r2SCAN+D3(BJ) gives a 2D sheet of Hf2PSe2 (R-3m) (1 ML) a density of states within about 0.2 eV of the Fermi level of 0.294 states/eV per atom. rVV10 predicts that I substituting for S in ZrSn2S6 (P-31m) (1 in 18) has a substitution energy of -0.35 eV. PBEsol+D3(BJ) gives a (110)-oriented alpha-Li2O surface (11.3 Å thick) an ionization potential of 4.96 eV. GGA-PBEsol gives MgCd5Ga2 (Amm2) a density of 7.417 g/cm³, a mean distance to the nearest neighbour of 2.925 Å, a lattice constant a of 9.217 Å, a lattice constant b of 3.087 Å, a lattice constant c of 11.42 Å and a mean distance from Mg to its 12 nearest neighbours of 3.105 Å. SCAN predicts that a (001)-oriented PbTe2 surface (Pnnm) (4.7 Å thick) (remark: doubtful: it includes the strain energy of another functional's geometry) has a surface energy of 0.16 J/m². HSE06 hybrid DFT predicts that a (010)-oriented BGaInP3 surface (Cm) (3.7 Å thick) has a calculated band gap of 2.42 eV. r2SCAN+rVV10 predicts that a (11-20)-oriented F6MnNi surface (R-3) (7.4 Å thick) (remark: doubtful: it includes the strain energy of another functional's geometry) has a surface energy of 1.30 J/m². HSE06 hybrid DFT predicts that a (110)-oriented Ag2CuMg surface (Fm-3m) (8.9 Å thick) (remark: doubtful: it includes the strain energy of another functional's geometry) has a surface energy of 0.96 J/m². HSE12 gives Hg2Mg4SSe5 (Cm) a calculated band gap of 2.29 eV. SOGGA gives As3Cd4Na (R-3m) a density of states within about 0.2 eV of the Fermi level of 0.041 states/eV per atom. PET-OMat-S (machine-learned potential) gives Ag2SrZn2 (P4/nmm) an energy of formation of -0.23 eV per atom. HSE06 hybrid DFT predicts that a silver substitutional on palladium (site 2 of 2) in D022 Pd3Ta (1 of 27 replaced) has a density of states within about 0.4 eV of the Fermi level of 0.280 states/eV per atom. HSE06 hybrid DFT predicts that Ge substituting for Ga (site 2 of 2) in Ga3B4P7 (I-4m2) (6.67% Ge) has a calculated widest gap near the Fermi level of 0.919 eV and a calculated gap between filled and empty levels of 0.000 eV. HSE06 hybrid DFT predicts that a (010)-oriented Ga2GeO5 surface (Cmcm) (9.8 Å thick) has a mean distance to the nearest neighbour of 1.848 Å, a distance between the film's outermost nuclei of 8.806 Å and a shortest distance between two atoms of 1.734 Å. HSE06 hybrid DFT predicts that a neutral gallium vacancy defect (site 1 of 4) in Al3Ga7 (P-1) (calculated in a cell of 30 atoms) has a density of states within about 0.4 eV of the Fermi level of 0.352 states/eV per atom. r2SCAN meta-GGA predicts that a calcium substitutional on vanadium in paramontroseite O2V (1 of 8 replaced) has a lattice constant a of 9.515 Å, a lattice constant b of 3.046 Å, a lattice constant c of 4.901 Å, a mean distance from the doped site to its 6 nearest neighbours of 2.282 Å and a change in volume per atom of 11.67 %. HSE06 hybrid DFT gives a neutral Au-on-Sb antisite in BaAuSb (P63/mmc) (24-atom cell, from the pure elements) (remark: doubtful: it includes the strain energy of another functional's geometry) a defect formation energy of 1.33 eV. MACE-MPA-0 (machine-learned potential) predicts that a silver substitutional on palladium (site 1 of 2) in D022 InPd3 (1 of 24 replaced) has a substitution energy of 0.28 eV. HISS+SOC gives a (110)-oriented BNbO4 surface (F-43m) (8.1 Å thick) an ionization potential of 7.32 eV. GGA-PBEsol predicts that a rhenium substitutional on ruthenium in Ba3NiO9Ru2 (P-3m1) (1 of 4 replaced) (remark: not the ground state) has a substitution energy of -3.19 eV. HSE06 hybrid DFT gives a bismuth substitutional on tellurium (4-fold site) in SnTe5Tl2 (Fmmm) (1 of 20 replaced) a calculated gap between filled and empty levels of 0.000 eV. r2SCAN meta-GGA gives a (11-20)-oriented As2IrLa surface (R-3m) (8.1 Å thick) (remark: doubtful) a density of states within about 0.2 eV of the Fermi level of 0.369 states/eV per atom. r2SCAN+rVV10 gives a neutral F vacancy in BaAlSiF (P4/nmm) (32-atom cell, from the pure elements) a defect formation energy of 5.79 eV. r2SCAN meta-GGA predicts that a (101)-oriented BiTi3 surface (I4/mcm) (11.8 Å thick) has a mean distance to the nearest neighbour of 2.681 Å, a distance between the film's outermost nuclei of 11.34 Å and a shortest distance between two atoms of 2.356 Å.